1. amorphous InGaZnO4 (a-InGaZnO4), In atom (neighbours O at 2.09, 2.12, 2.19, 2.20 and 2.20 Å; nearest metal Ga at 2.92 Å; 6.23 Å from the defect) at an O vacancy holding one H (charge 0; as H on metal; the missing O was bonded to 1 In, 1 Ga and 1 Zn; nearest metals Ga at 1.8 Å, Zn at 2.1 Å, In at 2.5 Å, Zn at 2.7 Å and Zn at 3.2 Å): HSE06 on r²SCAN geometries (remark: a learned potential made the glass; it may ionize in a larger cell; this form is never the stable one in HSE06) spin-up minus spin-down s-electron count in the atomic PAW sphere 0.003 electrons, p-orbital spin population in the atom's PAW sphere 0.000 electrons, on-site d spin population (PAW sphere) 0.000 electrons
2. (101) face of alpha-cristobalite SiO2 carrying 4.9 hydroxyls per square nanometre as single silanols, surface O atom (bonded to H and Si, and to Y of the adsorbate; 0.1 Å above the adsorbate-free surface's top heavy atom) beside intact adsorbed Y(MeCp)3, coverage 0.61 × 10¹⁴ cm⁻²: r²SCAN+rVV10 internuclear distance of the oxygen-hydrogen bond 0.97 Å, internuclear distance of the oxygen-silicon bond 1.64 Å, bond length between surface O and adsorbate Y 2.47 Å